Q: What does SevenNet-l3i5+D3(BJ) (machine-learned potential) give for Ga2Te5 (Cmc21)?
A: The bulk modulus B_0 is 24 GPa.

Task: estimate the DFT (PBEsol) result for YCoSi (P4/nmm).
Answer: bulk modulus B_0 102 GPa

Q: What does PET-MAD-S 1.6 (machine-learned potential) give for CsScCdBr6 (P312)?
A: The bulk modulus B_0 is 17 GPa.

Q: What does DFT (r2SCAN) give for Mg4Zn4SeTe7 (Pmm2)?
A: The bulk modulus B_0 is 44 GPa.

Q: What does DFT (PBEsol) give for HfNb2C3 (P-3m1)?
A: The bulk modulus B_0 is 296 GPa.

Q: What does SevenNet-l3i5 (machine-learned potential) give for V4MnIr5 (P4/mmm)?
A: The bulk modulus B_0 is 281 GPa.

Task: estimate the DFT (PBEsol) result for Y3Au2Al (P4/mmm).
Answer: bulk modulus B_0 85 GPa

Task: estimate the PET-OMat-S (machine-learned potential) result for La5Ir2Zn5 (C2/m).
Answer: bulk modulus B_0 54 GPa

Q: What does DFT (PBEsol) give for MgZrNi2Bi2 (I-42d)?
A: The bulk modulus B_0 is 99 GPa.

Q: What does DFT (PBEsol) give for Ta6VC7 (R-3m)?
A: The bulk modulus B_0 is 338 GPa.

Task: estimate the rVV10 result for ZrTiI4 (Cm).
Answer: bulk modulus B_0 28 GPa

Task: estimate the DFT (PBEsol) result for CaY2Zn2 (P4/mbm).
Answer: bulk modulus B_0 48 GPa

Q: What does PET-MAD-S 1.6 (machine-learned potential) give for BaPdP (P-6m2)?
A: The bulk modulus B_0 is 71 GPa.

Q: What does SevenNet-l3i5 (machine-learned potential) give for Ru3RhAl8 (Immm)?
A: The bulk modulus B_0 is 143 GPa.

Q: What does PET-OMAD-S (machine-learned potential) give for NaLi3B4C4 (P-6m2)?
A: The bulk modulus B_0 is 138 GPa.

Q: What does PET-OMat-S (machine-learned potential) give for Ti2V10CrMo3 (Pmmm)?
A: The bulk modulus B_0 is 174 GPa.

Q: What does DFT (PBEsol) give for TiV5 (Cmmm)?
A: The bulk modulus B_0 is 176 GPa.

Q: What does SevenNet-l3i5+D3(BJ) (machine-learned potential) give for TlIn3Sc4O8 (Pm)?
A: The bulk modulus B_0 is 43 GPa.

Q: What does MACE-MPA-0 (machine-learned potential) give for LaAuO (R-3m)?
A: The bulk modulus B_0 is 82 GPa.

Task: estimate the PET-MAD-S 1.6 (machine-learned potential) result for Ta4NbMo2 (Cmmm).
Answer: bulk modulus B_0 189 GPa

Q: What does DFT (PBEsol) give for MnAu3 (I4/mmm)?
A: The bulk modulus B_0 is 159 GPa.

Task: estimate the DFT (PBEsol) result for Cs5HF4 (I4/m).
Answer: bulk modulus B_0 21 GPa

Task: estimate the PET-OMat-S (machine-learned potential) result for LaTa2Ir2 (I4/mmm).
Answer: bulk modulus B_0 146 GPa

Task: estimate the PET-OMat-S (machine-learned potential) result for ZrNiIr (Imma).
Answer: bulk modulus B_0 201 GPa

Q: What does DFT (r2SCAN) give for TaAu4 (I4/m)?
A: The bulk modulus B_0 is 183 GPa.

Task: estimate the MEAM (force field) result for Mn2Fe5Co (P-6m2).
Answer: bulk modulus B_0 170 GPa

Q: What does DFT (r2SCAN) give for Y2Co3Rh (R-3m) (remark: not the ground state; doubtful)?
A: The bulk modulus B_0 is 122 GPa.

Q: What does vdW-DF-C09 give for WS2O (P4/mmm)?
A: The bulk modulus B_0 is 139 GPa.

Q: What does DFT (r2SCAN) give for HgAsP (R3m)?
A: The bulk modulus B_0 is 25 GPa.

Q: What does rev-vdW-DF2 give for SiSbSe3 (R-3)?
A: The bulk modulus B_0 is 28 GPa.

Task: estimate the PET-MAD-S 1.6 (machine-learned potential) result for Mo2Al (P-3m1).
Answer: bulk modulus B_0 217 GPa

Q: What does MACE-MPA-0 (machine-learned potential) give for KRb4AuO2Te (P4/mmm)?
A: The bulk modulus B_0 is 23 GPa.